| Crystal | Symmetry | Case | Method | Remark | Result |
|---|---|---|---|---|---|
| Ni(CH₂CHCH₂)₂* dissociation to Ni(CH₂CHCH₂)(CH₂CHCH)* + H* on the (100) face of Ni-terminated δ-Ni₂Si, axes chosen so that b < a < c, carrying 13.4 Si per nm² | - | supercell area of 1.05 nm² | optB88-vdW//rev-vdW-DF2 | the same calculation in rev-vdW-DF2 missed its lab check on clean surfaces' barriers; the surface itself rearranges | intrinsic activation energy of the surface step, from the adsorbed reactant 1.26 eV; energy of the activated complex relative to the reactant in the gas phase -1.59 eV |
| bare Al(111) | - | reaction CoCp(CO)2 → Co(C5H5)(CO)* + CO* (dissociative adsorption), 1.10 nm² cell | transition-state theory on rev-vdW-DF2//r²SCAN+rVV10 | r2SCAN+rVV10 missed its lab check on barriers; a higher saddle may lie on the way | log10(rate/s⁻¹) per free site from the gas at 1 Torr, 300 °C 3.0; log10(rate/s⁻¹) per free site from the gas at 1 Torr, 400 °C 2.6; base-10 logarithm of the rate constant (s⁻¹) at 100 °C, with the adsorbed state as the initial state -1.3; base-10 logarithm of the rate constant (s⁻¹) at 200 °C, with the adsorbed state as the initial state 1.7; base-10 logarithm of the rate constant (s⁻¹) at 300 °C, with the adsorbed state as the initial state 3.7; base-10 logarithm of the rate constant (s⁻¹) at 400 °C, with the adsorbed state as the initial state 5.1 |
| Si₂CN₄ | Aea2, orthorhombic | Si-site Ru | r²SCAN | - | Bader charge of the Ru atom in charge state +1 1.59 e; Bader charge of the Ru atom in charge state 0 1.44 e; Bader charge of the Ru atom in charge state -1 1.28 e |
| gaseous SnH(OH)3 | - | name: hydridotrihydroxotin | G0W0@ωB97X-D3(BJ)//ωB97X-D3(BJ) | - | negative of the energy of occupied level 1 relative to vacuum, counted from the highest, degenerate levels grouped 11.6 eV |
| AlN | - | Al-site Sc paired with an Al-site vacancy, spin state with total moment 3 μB for defect charge 0 and 2 μB for defect charge -1 | HSE06 | the spin is unsure; such values missed their lab check | emission linewidth at 0 K for electron capture by the 0 charge state 0.46 eV; photoluminescence linewidth at 0 K for recombination of a valence-band hole with the defect in charge state -1 0.43 eV |
| low-cristobalite SiO₂(101) (single-silanol coverage: 4.9 nm⁻²) | - | band of the symmetric Si-C stretch of CH3 bonded to Si (mixed with the symmetric Si-O stretch of O bonded to two Si; one mode per cell) at the reacting site before the step O-SiMe3* + MgCp2 → O-Mg(C5H5)* + Si(C5H5)Me3 (earlier: SiMe3(NMe2) binds at O-H and loses NMe2 as HNMe2), 1.6 nm² surface cell | GGA-PBEsol | not checked against measurements; less sure, as it couples to atoms that were held | integrated IR absorption intensity per cell, polarised along the surface normal 4.9 km/mol |
| Ir(CH₂CHCH₂)₂* + O* → Ir(CH₂CHCH₂)(CH₂CHCH)* + OH* on Ir(100) | - | - | RPBE//rev-vdW-DF2 | - | activation barrier with respect to the separately adsorbed reactants 0.88 eV |
| H elimination from adsorbed CH₃CHCH₂ to adsorbed CH₂CHCH₂ on Si-terminated IrSi(011) (lattice axes b < a < c) carrying 5.1 Cl/nm² | - | supercell area of 1.57 nm² | harmonic transition-state theory on optB88-vdW//rev-vdW-DF2 | the same calculation in rev-vdW-DF2 missed its lab check on clean surfaces' barriers; the layer rearranges into a higher form than its reference, and a lower one may exist | log10 of the forward rate constant in s⁻¹ at 200 °C 9.5; log10 of the forward rate constant in s⁻¹ at 300 °C 10.1; log10 of the forward rate constant in s⁻¹ at 400 °C 10.6; log10 of the reverse rate constant in s⁻¹ at 300 °C, per site at unit coverages 10.2 |